First-principles data

## manganese(II) perrhenate (#164), +1.5% biaxial strain in the (0001) plane, other dimensions held
r²SCAN+rVV10 results
remark: not the ground state
net magnetic moment μ: 0.45 μB/atom

## C8H6O2 (#14)
TPSSh results
theoretical lowest direct bandgap: 3.537 eV

## Rb2CuBr7 (#139)
MS-PBEl results
remark: doubtful
directional harmonic mean hole mass ⟨1/mh*⟩⁻¹: 6.239 mₑ

## PdCu4Ni2 (P-1)
PBEsol results
lowest Γ-point phonon frequency excluding acoustic modes (imaginary reported as negative): 140.5 1/cm

## MgCd2HgTe4 (#156), P3m1 order with 30% unlike pairs
HSE06 results
crystal density: 5.700 g/cm³
average nearest-neighbor distance: 2.826 Å
cell length a: 4.623 Å
lattice parameter c: 30.22 Å

## Ta3MnFe2 (#123)
PET-OMat-S (machine-learned potential) results
remark: without LO-TO splitting
maximum zone-center phonon frequency (no LO-TO splitting): 243 1/cm

## FeRh4AuGa2 (#123), +1.5% biaxial strain in the (001) plane
PBEsol results
volume: 13.9 Å³/atom

## TaCuAgAl (#216)
PBEsol results
heat of formation: 0.19 eV per atom